Q: What does scalar-relativistic Hartree-Fock give for an isolated system of one neutral scandium atom and one neutral silver atom (lowest electronic state found, head-on collision, vs. center-of-mass energy) (remark: not checked against measurements)?
A: The r_min(E = 1000 eV) is 0.597 angstrom and the r_min(E = 3000 eV) is 0.4084 angstrom.

Q: What does scalar-relativistic r2SCAN give for an isolated system of one neutral krypton atom and one neutral niobium atom (lowest electronic state found, head-on collision, vs. center-of-mass energy) (remark: not checked against measurements)?
A: The r_min(E = 1000 eV) is 0.637 angstrom and the r_min(E = 3000 eV) is 0.4577 angstrom.

Q: What does scalar-relativistic ωB97M-V give for an isolated system of one neutral boron atom and one neutral oxygen atom (lowest electronic state found, head-on collision, vs. center-of-mass energy) (remark: not checked against measurements)?
A: The r_min(E = 1 eV) is 0.883 angstrom, the r_min(E = 3 eV) is 0.861 angstrom, the r_min(E = 10 eV) is 0.803 angstrom, the r_min(E = 30 eV) is 0.702 angstrom, the r_min(E = 100 eV) is 0.539 angstrom and the r_min(E = 300 eV) is 0.3495 angstrom.

Q: What does scalar-relativistic Hartree-Fock give for an isolated system of one neutral rubidium atom and one neutral zirconium atom (lowest electronic state found, head-on collision, vs. center-of-mass energy) (remark: not checked against measurements)?
A: The r_min(E = 1000 eV) is 0.640 angstrom and the r_min(E = 3000 eV) is 0.4592 angstrom.